Task: estimate the rev-vdW-DF2//r2SCAN+rVV10 result for the reaction Hf(CH3COO)3* + CH3COOH(g) → Hf(CH3COO)4* + H* (on O) at a top Hf atom (originally bonded to 6 O) on clean monoclinic HfO2(-111) surface (1.31 nm² cell) (remark: not checked against measurements; a state may be metastable; crowded by its periodic images; the last uptake includes an O atom's return to its site).
Answer: ΔE of ligand uptake -0.58 eV

Q: What does rev-vdW-DF2//r2SCAN+rVV10 give for the reaction La* + F* + CH3COOH(g) → La(CH3COO)* + HF(g) at a top La atom (originally bonded to 9 F) on (0001) surface of LaF3 (1.33 nm² cell) (remark: not checked against measurements)?
A: The ΔE of ligand uptake is 0.00 eV.

Task: estimate the r2SCAN+rVV10 result for the reaction HfH2* + F* + H2(g) → HfH3* + HF(g) at a top Hf atom (originally bonded to 5 F and 1 O) on a-HfO2 with 6.7 F/nm² (1.19 nm² cell) (remark: not checked against measurements; one patch of a glass that a learned potential made; the surface is metastable, as it has a lower form).
Answer: ΔE of ligand uptake 2.14 eV

Q: What does ωB97M-V//r2SCAN+rVV10 give for the reaction TiCl3* + F* + HCl(g) → TiCl4* + HF(g) at a top Ti atom (originally bonded to 4 O and 2 F) on anatase TiO2(101) after fluorination to 10.3 F nm⁻² (1.16 nm² cell) (remark: not checked against measurements; a state may be metastable)?
A: The ΔE of ligand uptake is 0.32 eV.

Task: estimate the r2SCAN+rVV10 result for the reaction Al(PMe3)* + PMe3(g) → Al(PMe3)2* at a top Al atom (originally bonded to 3 F and 3 O) on fluorinated α-Al2O3(0001), with 10.2 F per nm² (in a rebuilt form of the surface, 1.37 nm² cell) (remark: not checked against measurements; a state may be metastable; the starting site has a lower form; the surface has many rebuilt forms, and lower ones may exist).
Answer: ΔE of ligand uptake -0.14 eV

Q: What does rev-vdW-DF2//r2SCAN+rVV10 give for the reaction In(OiPr)2* + iPrOH(g) → In(OiPr)3* + H* (on O) at a top In atom (originally bonded to 5 O) on clean bixbyite In2O3(111) (1.78 nm² cell) (remark: not checked against measurements; a state may be metastable)?
A: The ΔE of ligand uptake is -0.30 eV.

Task: estimate the ωB97M-V//r2SCAN+rVV10 result for the reaction Ga(SCH3)2* + F* + CH3SH(g) → Ga(SCH3)3* + HF(g) at a top Ga atom (originally bonded to 3 F and 2 O) on (010) surface of fluorinated β-Ga2O3, 11.6 F atoms/nm² (1.37 nm² cell) (remark: not checked against measurements; a state may be metastable; the surface is metastable, as it has a lower form).
Answer: ΔE of ligand uptake 0.17 eV

Q: What does rev-vdW-DF2//r2SCAN+rVV10 give for the reaction Hf(acac)3* + F* + Sn(acac)2(g) → Hf(acac)4* + SnF(acac)(g) at the added Hf atom (originally bonded to 6 F) on HfF4(100) carrying one additional HfF4 formula unit (1.52 nm² cell) (remark: not checked against measurements; a state may be metastable; crowded by its periodic images)?
A: The ΔE of ligand uptake is 0.42 eV.

Q: What does rev-vdW-DF2//r2SCAN+rVV10 give for the reaction Al* + F* + H(Me2amd)(g) → Al(Me2amd)* + HF(g) (Me2amd = N,N'-dimethylacetamidinate) at a top Al atom (originally bonded to 5 F) on fivefold-coordinated site on the α-AlF3 (01-12) surface (1.92 nm² cell) (remark: not checked against measurements)?
A: The ΔE of ligand uptake is -0.85 eV.

Task: estimate the HSE06-D3(BJ)//r2SCAN+rVV10 result for the reaction Hf* + F* + HCl(g) → HfCl* + HF(g) at a top Hf atom (originally bonded to 6 F) on HfF4(100) (1.52 nm² cell) (remark: not checked against measurements).
Answer: ΔE of ligand uptake 0.15 eV

Q: What does ωB97M-V//r2SCAN+rVV10 give for the reaction Ga(HCOO)2* + F* + HCOOH(g) → Ga(HCOO)3* + HF(g) at a top Ga atom (originally bonded to 5 F) on (01-12) GaF3 at the fivefold site (2.01 nm² cell) (remark: not checked against measurements; a state may be metastable)?
A: The ΔE of ligand uptake is 0.26 eV.

Q: What does ωB97M-V//r2SCAN+rVV10 give for the reaction Sc(HCOO)* + F* + HCOOH(g) → Sc(HCOO)2* + HF(g) at a top Sc atom (originally bonded to 5 F) on (100) ScF3 at the fivefold site (1.62 nm² cell) (remark: not checked against measurements; a state may be metastable)?
A: The ΔE of ligand uptake is -0.20 eV.